Calculated properties

Task: estimate the hybrid DFT (HSE06) result for the P_N defect in AlN (charge +3, spin 1/2, about C1 symmetry, nucleus: Al with 4 N at 1.87 to 1.91 Å, 4.98 Å from the atom with the most spin) (remark: a lower, rearranged state exists; the sign means little, as η is near 1).
Answer: ²⁷Al quadrupolar coupling constant 3.41 MHz and electric field gradient asymmetry parameter 0.99

Q: What does PBEsol on HSE06 geometries give for the Vac_Al-C_Al associate in alpha-Al2O3 (R-3c) (charge +1, spin 3/2, about C1 symmetry, nucleus: Al with 6 O at 1.89 to 1.95 Å, part of the defect, 3.71 Å from the atom with the most spin) (remark: a state with opposed spins is lower; the ground state is unsure)?
A: The ²⁷Al quadrupolar coupling constant is 3.60 MHz and the atomic spin population (Voronoi partitioning) is 0.000 electrons.